Calculated properties

According to ωB97X-D3(BJ), the gas-phase conversion of Ti(NH2)3I to Ti(NH2)4 via protonolysis by NH3 with release of HI has a r_Ti–N (new bond in product 1) of 1.89 angstrom, a MBO of the newly formed Ti–N bond in product 1 of 1.06, a Hirshfeld partial charge on the Ti atom of the first product of 0.58 e, a newly formed H–I bond distance in product 2 of 1.61 angstrom and a Mayer bond order of the new H-I bond in the second product of 0.99.

At the B3LYP-D4/C-PCM level, the first intermediate in the aqueous cleavage of the Ti-N bond of Ti(OOH)(OH)2-NHTi(OH)3 (a cluster model of titanium nitride in peroxide) by H2O2 (keeping its O-O bond) (3 further explicit waters, etchant at 1 mol/L, a path on which the metal first binds the new group; at this point: with the bond whole and a new group other than water on the metal) shows an interatomic distance r(Ti-N) for the bond to the departing group of 2.114 angstrom.

At the B3LYP-D4/C-PCM level, the first intermediate in the aqueous cleavage of the Ti-N bond of Ti(NH2)3-NHTi(NH2)3 (a cluster model of a nitrogen-rich nitride of Ti) by HO2⁻ (keeping its O-O bond) (3 further explicit waters, etchant at 1 mol/L, a path on which the metal first binds the new group; at this point: with the bond whole and a new group other than water on the metal) shows an interatomic distance r(Ti-N) for the bond to the departing group of 2.136 angstrom.

According to B3LYP-D4/C-PCM, the transition state in the aqueous cleavage of the Ti-N bond of Ti(OOH)(OH)2-NHTi(OH)3 (a cluster model of titanium nitride in peroxide) by acid hydrolysis with H3O⁺ (3 further explicit waters, etchant at 1 mol/L, hydrolysis; at this point: Ti-N breaks) has an interatomic distance r(Ti-N) for the bond to the departing group of 2.573 angstrom and a magnitude of the imaginary vibrational frequency of 138 1/cm.

According to ωB97X-D3(BJ), the gas-phase reaction Ti(N(CH3)2)4 + cyclo[NHSiH2NHSiH2] → Ti(NHSiH2NHSiH2N(CH3)2)(N(CH3)2)3 (second reactant: a molecular model of a silazane ring of two Si; surface modeled: silicon nitride) has a d(Ti–N) of the broken bond in the product of 4.27 angstrom, a MBO(Ti···N) for the cleaved bond in the product of 0.00, a r(Ti–N) for the bond formed in the product of 1.95 angstrom, a MBO of the newly formed Ti–N bond in the product of 0.90, a r(Si–N) for the bond formed in the product of 1.72 angstrom and a MBO of the newly formed Si–N bond in the product of 1.07.